compound & space group & system & functional & remark & result \\
\hline
Zr4Pt4SnGeSi2 & Pm & +1.2% uniaxial strain along [001] & evGW@r²SCAN & - & calculated energy band gap 1.52 eV \\
Ni9Al2Si & No. 123 & P = 6 GPa & SCAN & - & density of states within about 0.4 eV of the Fermi energy 0.848 states/eV per atom \\
XeC2O4F2 & No. 12 & - & r²SCAN+D3(BJ) & - & formation energy from the elements -1.13 eV/atom \\
Ba3Zn2Ge2 & No. 71 & - & DFT-PBEsol & - & elastic Debye temperature θ_D 182.3 K \\
α-GeSe & No. 62 & +1.5% strain applied along the [010] axis & DFT (LDA) & - & effective mass of electrons 0.24 m_0 \\
Ni2Cu3 & No. 164 & - & MS1 & - & calculated energy band gap 0.00 eV \\
Hf2TiPd4P4 & Pm & -1.5% uniaxial strain along [001] & PET-OMat-S (machine-learned potential) & - & energy difference ΔE with respect to the unstrained lattice 2.091 meV per atom; uniaxial tensile stress (negative in compression) -2.596 GPa \\
SnGe5Se5Te & No. 10 & - & MACE-MPA-0 (machine-learned potential) & - & Hill-averaged shear modulus G_H 29.01 GPa; polycrystalline Young's modulus (Hill) 74.52 GPa; Voigt-Reuss-Hill Poisson ratio ν_VRH 0.284; speed of sound (longitudinal, polycrystalline) 4.092 km s⁻¹; transverse acoustic velocity v_T in polycrystalline form 2.246 km s⁻¹; elastic Debye temperature θ_D 257.8 K \\
V5Ge3 & P63/mcm & +1% uniaxial strain along [1-100] & DFT-r2SCAN & doubtful & mean strain normal to the load axis -0.232 % \\
Zr2PtPd3Si4 & No. 115 & - & DFT-r2SCAN & - & second-order elastic constant C33 237.4 GPa; second-order elastic constant C44 51.28 GPa; Voigt-Reuss-Hill Poisson ratio ν_VRH 0.359; speed of sound (longitudinal, polycrystalline) 5.349 km s⁻¹; transverse acoustic velocity v_T in polycrystalline form 2.509 km s⁻¹; elastic Debye temperature θ_D 333.6 K \\
HfZrTiTe6 & No. 8 & +2% strain applied along the [010] axis & r²SCAN+D3(BJ) & - & distance from Zr to its farthest first-shell neighbor 2.905 Å; mean strain normal to the load axis -0.486 % \\
Y2Au3Si & No. 25 & +1.5% (100) biaxial strain, out-of-plane dimension fixed & vdW-DF-C09 & - & calculated energy band gap 0.00 eV \\
trirutile Li2TiF6 & - & +2.4% equibiaxial strain in (100) & evGW0@r²SCAN & doubtful: the cell may not be fully relaxed & calculated smallest direct gap 9.582 eV \\
Hf6NiGa2 & P-62m & -1.5% uniaxial strain along [0001] & PET-OMat-S (machine-learned potential) & - & atomic volume 19.3 Å³ per atom \\
Cu3Se2 & No. 155 & - & DFT-r2SCAN & - & second-order elastic constant C33 91.87 GPa; second-order elastic constant C44 17.80 GPa; Voigt-Reuss-Hill Poisson ratio ν_VRH 0.381; speed of sound (longitudinal, polycrystalline) 3.888 km s⁻¹; transverse acoustic velocity v_T in polycrystalline form 1.708 km s⁻¹; elastic Debye temperature θ_D 224.1 K \\
Ru2As2TeSe & No. 2 & - & r²SCAN0 & - & calculated energy band gap 2.49 eV \\
Cu2CdSiTe4 & No. 5 & - & DFT-PBEsol & - & atomic volume 27.4 Å³ per atom \\
K2Ti4O9 & C2/m & - & DFT-r2SCAN & doubtful & harmonic average of the effective mass of holes over crystal directions 5.036 m_0 \\
DyHO2 & P21/m & - & DFT-HSE06 & - & magnetization M 1.25 μB/atom \\
Zn2CrS4 & Ama2 & - & rev-vdW-DF2 & - & calculated energy band gap 0.00 eV \\
Mn4NbGa3 & No. 139 & - & DFT-PBEsol & - & density of states within about 0.2 eV of the Fermi energy 0.669 states/eV per atom; spin polarization near the Fermi level -69.88 %; highest spin magnetic moment among all atomic sites 1.537 μB \\
InAl5AsSb5 & No. 156 & - & DFT-PBEsol & - & atomic volume 28.9 Å³ per atom \\
Ge4SiC & No. 156 & P = 15 GPa & DFT-r2SCAN & - & cell length a 3.534 Å; c-axis lattice parameter 9.000 Å; volumetric mass density 5.640 g cm⁻³; average nearest-neighbor distance ⟨d_NN⟩ 2.137 Å; shortest Si nearest-neighbour distance 2.092 Å; distance from Si to its farthest first-shell neighbor 2.285 Å \\
CdSiBr6 & No. 148 & - & PET-MAD-S 1.6 (machine-learned potential) & - & formation energy from the elements -0.84 eV/atom \\
C4H3F2N & No. 61 & - & evGW0@PBEsol & - & calculated smallest direct gap 6.182 eV \\
Hf3FeIr2 & No. 123 & +2.4% equibiaxial strain in (001) & DFT (LDA) & doubtful & magnetization M 0.11 μB/atom \\
Y2Au6Al & No. 12 & - & SG4 & - & density of states within about 0.2 eV of the Fermi energy 0.412 states/eV per atom \\
Y5Zn3 & No. 193 & - & OFR2 & - & calculated energy band gap 0.00 eV \\
Nb9AsO25 & No. 85 & -1.5% strain applied along the [110] axis & DFT-r2SCAN & - & harmonic average of the effective mass of holes over crystal directions 3.787 m_0; energy difference ΔE with respect to the unstrained lattice 2.096 meV per atom; uniaxial tensile stress (negative in compression) -3.308 GPa \\
Y4P3Bi & No. 221 & P = 1 GPa & DFT-r2SCAN & - & cell length a 5.833 Å; volumetric mass density 5.500 g cm⁻³; average nearest-neighbor distance ⟨d_NN⟩ 2.917 Å; shortest Bi nearest-neighbour distance 2.917 Å; distance from Bi to its farthest first-shell neighbor 2.917 Å; (V − V_0)/V_0 -1.257 % \\
CaWMnP2 & No. 119 & +2% strain applied along the [100] axis & DFT-PBEsol & - & c-axis lattice parameter 10.45 Å; volumetric mass density 6.986 g cm⁻³; average nearest-neighbor distance ⟨d_NN⟩ 2.503 Å; shortest W nearest-neighbour distance 2.366 Å; distance from W to its farthest first-shell neighbor 2.379 Å; mean strain normal to the load axis -0.791 % \\
ScHfNO2 & No. 24 & - & MACE-MPA-0 (machine-learned potential) & - & formation energy from the elements -2.85 eV/atom \\